| Compound | Space group | System | Theory | Remark | Result |
|---|---|---|---|---|---|
| interface model of monoclinic HfO₂(001) on a-SiO₂ | - | Hf atom (bonded to 7 O at 2.05 to 2.27 Å; 2.6 Å from the defect's centre; 1.0 Å into the monoclinic HfO2 from the interface) at an O vacancy with added 2 H (charge +4; 0.9 Å into the amorphous SiO2 from the interface) in a stack | PBEsol ΔSCF on HSE06 geometries | atoms' shifts narrowly missed their lab check; one small model of the interface; includes a wider rearrangement of the stack; atoms move off their sites; the passivant doesn't stay bonded at the defect; the defect has rebonded away from its first site; the frozen core made Hf's shifts 21% too large in test molecules | core-level Hf 4f binding-energy shift (relative to the same atom without the defect) 0.90 eV; initial-state part of the Hf 4f shift (relative to the same atom without the defect) 0.90 eV; final-state (screening) part of the Hf 4f shift (relative to the same atom without the defect) 0.00 eV |
| monoclinic hafnium oxide | - | Na atom occupying a Hf lattice site, charge -3, atom: Hf with 7 O at 1.97 to 2.32 Å, 3.2 Å from the defect | PBEsol ΔSCF on r2SCAN geometries | such values missed their lab check, which had only other elements; the frozen core may make Hf's shifts 10 to 20% too large | core-level Hf 4f binding-energy shift (relative to the perfect crystal) -0.87 eV |
| HZO | Pc | N interstitial defect, polar orthorhombic phase, Hf and Zr in alternate (001) planes, charge -1, on the O site with 2 Zr at 2.04 to 2.16 Å and 1 Hf at 2.13 Å, atom: Hf with 7 O at 2.04 to 2.87 Å and 1 N at 2.15 Å, 2.2 Å from the defect | r2SCAN ΔSCF | such values missed their lab check, which had only other elements; the frozen core may make Hf's shifts 10 to 20% too large | core-level Hf 4f binding-energy shift (relative to the perfect crystal) -0.40 eV; initial-state part of the Hf 4f shift (relative to the perfect crystal) -0.31 eV; final-state (screening) part of the Hf 4f shift (relative to the perfect crystal) -0.09 eV |